First-principles data

LAK predicts that body-centered cubic wolfram has a K0 of 307 GPa. Measurements on it find a bulk modulus of 308 GPa (bcc).
PET-MAD-S 1.6 (machine-learned potential) predicts that zinc blende cadmium monosulfide has a K0 of 61 GPa. In the lab, CdS (greenockite, P63mc) shows a bulk modulus of 60.7 GPa (single crystal, 298 K, adiabatic, constant electric field).
PET-OMAD-S+D3(BJ) (machine-learned potential) gives ZnMgCl4 (C2/m, #12) a K0 of 26 GPa.
SevenNet-l3i5 (machine-learned potential) predicts that Al4NiCo2Pt (P4/mmm, #123) has a K0 of 180 GPa.
PET-MAD-S 1.6+D3(BJ) (machine-learned potential) predicts that Cd2Mg2SSeTe2 (Pmm2, #25) has a K0 of 45 GPa.
PET-OMat-S+D3(BJ) (machine-learned potential) predicts that SnSi5N8 (Pm, #6) has a K0 of 168 GPa.
SevenNet-l3i5 (machine-learned potential) gives Hf2Zr2Ni7Ge6 (Fmmm) a K0 of 162 GPa.
PBE predicts that AlIn4P4Sb (Cm, #8) has a K0 of 55 GPa.
PET-OMat-S (machine-learned potential) predicts that Cd5S3Te2 (I-4m2, #119) has a K0 of 44 GPa.
MACE-MPA-0 (machine-learned potential) gives Co4SrBa3O12 (Pm, #6) a K0 of 72 GPa.
PBE predicts that CoAgAl (P3m1) has a K0 of 114 GPa.
PBEsol predicts that Ag2Nb2N3F3 (C2) has a K0 of 108 GPa.
SevenNet-l3i5+D3(BJ) (machine-learned potential) predicts that Y2GdN3 (P-3m1, #164) has a K0 of 162 GPa.
MACE-MPA-0+D3(BJ) (machine-learned potential) predicts that LaY2AlO6 (R3) has a K0 of 144 GPa.
PBEsol gives Sn2ZnMgO6 (R3, #146) a K0 of 156 GPa.
MACE-MPA-0 (machine-learned potential) gives Mo3Fe3Al2C2 (P-4m2) a K0 of 227 GPa.
SevenNet-l3i5 (machine-learned potential) predicts that HfZrSiGeO8 (I-4m2) has a K0 of 206 GPa.
PBEsol gives Si2CO6 (C2, #5) a K0 of 81 GPa.
MACE-MPA-0 (machine-learned potential) gives Pd2TeSe3 (P21, #4) a K0 of 62 GPa.
PBE+D3(BJ) predicts that Hf2ZrS4Se2 (Cm) has a K0 of 38 GPa.
r²SCAN gives Th4As3P (Im-3m, #229) a K0 of 103 GPa.
PBE gives Si3Ge (P-4m2, #115) a K0 of 82 GPa.
PBEsol predicts that RuOsP4 (P21/c, #14) has a K0 of 217 GPa.
PET-OMAD-S (machine-learned potential) predicts that Hf3Zr (Pmm2) has a K0 of 95 GPa.